Calculated properties

| Formula | Case | Theory | Remark | Hf 4f7/2 binding energy (referenced to the vacuum level of the adsorbate-free surface, calibrated to one measured line) [eV] |
|---|---|---|---|---|
| (-111)-oriented monoclinic HfO2 with a hydroxylated surface holding 2.3 terminal OH, 2.3 bridged OH and 2.3 H2O per square nanometre | Hf atom (in C12H33HfN4; bonded to 4 N, and to 2 O of the surface) of reacted Hf(NEtMe)4 (turned into C12H33HfN4 (with H from the slab, on Hf and O)), 0.76 nm⁻² coverage | r²SCAN ΔSCF on r²SCAN+rVV10 geometries | its lab check passed, but had no case like this; its calibration, in a metal, may not carry over; other products may be lower; less sure for a transition metal in a compound | 20.73 |